{"compound": "θ-aluminum(III) oxide", "system": "magnesium–nitrogen defect pair (Mg_Al–N_O), spin-1/2 center with net charge +1 and roughly C1 symmetry, on the oxygen site surrounded by 3 Al at 1.83 Å on average and the aluminum site surrounded by 6 O at 1.93 Å on average", "method": "DD-PBE0 on HSE06 geometries", "total net spin on aluminum atoms [electrons]": 0.00, "total net spin on magnesium atoms [electrons]": 0.01, "total net spin on nitrogen atoms [electrons]": 0.73, "total net spin on oxygen atoms [electrons]": 0.25}
{"compound": "wurtzite AlN", "space_group": "P63mc", "system": "C on N's site next to Mg on Al's site, charge 0, spin 1, about Cs symmetry", "method": "DD-PBE0 on HSE06 geometries", "remark": "the ground state is unsure", "total net spin on aluminum atoms [electrons]": 0.15, "total net spin on carbon atoms [electrons]": 1.31, "total net spin on magnesium atoms [electrons]": 0.06, "total net spin on nitrogen atoms [electrons]": 0.48}